Calculated properties

With HSE06+SOC, we obtain for conduction-band electrons in ZnGa2TeSe3 (space group P1) a thermoelectric power at 300 K and a carrier density of 1e+18 cm⁻³ of -282 μV K⁻¹, a thermoelectric power at 300 K and a carrier density of 1e+19 cm⁻³ of -129 μV K⁻¹ and a thermoelectric power at 300 K and a carrier density of 1e+20 cm⁻³ of -50 μV K⁻¹.